Calculated properties

| formula | case | functional | remark | Zn 2p core-level binding energy shift relative to the Zn average in the defect-free film [eV] |
|---|---|---|---|---|
| InGaZnO4 quenched into the amorphous state at 270 K ps⁻¹ | Zn atom (neighbours O at 1.91, 1.97, 1.97 and 2.11 Å; nearest metal Ga at 2.79 Å), defect-free quenched configuration #5 | LAK ΔSCF on r2SCAN geometries | not checked against measurements; a learned potential made the glass | -0.09 |